Simulation summary

α-aluminum(III) oxide [#167], Sb substitutional on Al (Sb(Al)), charge state +2, free-carrier scattering neglected, directionally averaged by HSE06 (partly with r2SCAN force constants) + T-matrix and Boltzmann transport (remark: the same calculation in r2SCAN missed its lab check on dopants that give free carriers; the defect's scattering is probably a little low) → concentration of defects at which the phonon thermal conductivity at 300 K falls by 10% 2.4e+19 cm⁻³, concentration of defects at which the phonon thermal conductivity at 300 K falls by 50% 4.1e+20 cm⁻³
gallium monoarsenide, Zr substitutional on Ga (Zr(Ga)), +1 charge state, excluding phonon scattering by free carriers by r2SCAN + T-matrix and Boltzmann transport (remark: this method missed its lab check on dopants that give free carriers; the defect's scattering is probably a little low) → concentration of defects at which the phonon thermal conductivity at 300 K falls by 10% 9e+18 cm⁻³, concentration of defects at which the phonon thermal conductivity at 300 K falls by 50% 1.5e+20 cm⁻³
elemental silicon, Pd on a lattice site (Pd(Si)), charge state q = 0 by r2SCAN + T-matrix and Boltzmann transport (remark: this method missed its lab check; rough, as its electronic state depends on the k-points; rough, as an atom is too loosely held to be harmonic) → concentration of defects at which the phonon thermal conductivity at 300 K falls by 10% 3.3e+17 cm⁻³, concentration of defects at which the phonon thermal conductivity at 300 K falls by 50% 1.2e+19 cm⁻³
zinc-blende aluminum monophosphide, As substitutional on P (As(P)), charge state q = 0 by PBEsol (partly with r2SCAN force constants) + T-matrix and Boltzmann transport (remark: the same calculation in r2SCAN missed its lab check) → concentration of defects at which the phonon thermal conductivity at 300 K falls by 10% 1.2e+19 cm⁻³, concentration of defects at which the phonon thermal conductivity at 300 K falls by 50% 2.2e+20 cm⁻³
4H-SiC [P63mc], Li on Si's site, 4H polytype, quasi-cubic (k) Si site, charge -3, no free-carrier scattering, averaged over directions by HSE06 (partly with r2SCAN force constants) + T-matrix and Boltzmann transport (remark: the same calculation in r2SCAN missed its lab check on dopants that give free carriers; the defect's scattering is probably a little low) → concentration of defects at which the phonon thermal conductivity at 300 K falls by 10% 1.4e+19 cm⁻³, concentration of defects at which the phonon thermal conductivity at 300 K falls by 50% 2e+20 cm⁻³
beta-Si3N4 [P63/m], interstitial Mg, charge +2, no free-carrier scattering, averaged over directions by r2SCAN + T-matrix and Boltzmann transport (remark: this method missed its lab check on dopants that give free carriers; the defect's scattering is probably a little low; this method makes the pure crystal's conductivity far too high; a defect's relative effect may be much too large; rough, as an atom is too loosely held to be harmonic) → concentration of defects at which the phonon thermal conductivity at 300 K falls by 10% 2.2e+19 cm⁻³, concentration of defects at which the phonon thermal conductivity at 300 K falls by 50% 3.1e+20 cm⁻³
gallium monophosphide, C substitutional on Ga (C(Ga)), charge state -1, off-center C, free-carrier scattering neglected by PBEsol (partly with r2SCAN force constants) + T-matrix and Boltzmann transport (remark: the same calculation in r2SCAN missed its lab check on dopants that give free carriers; the defect's scattering is probably a little low; from a small supercell, whose images affect the defect strongly) → concentration of defects at which the phonon thermal conductivity at 300 K falls by 10% 3.1e+18 cm⁻³, concentration of defects at which the phonon thermal conductivity at 300 K falls by 50% 4.5e+19 cm⁻³
zinc-blende InP [F-43m], Al on In's site, neutral by PBEsol (partly with r2SCAN force constants) + T-matrix and Boltzmann transport (remark: the same calculation in r2SCAN missed its lab check) → concentration of defects at which the phonon thermal conductivity at 300 K falls by 10% 9.5e+18 cm⁻³, concentration of defects at which the phonon thermal conductivity at 300 K falls by 50% 1.4e+20 cm⁻³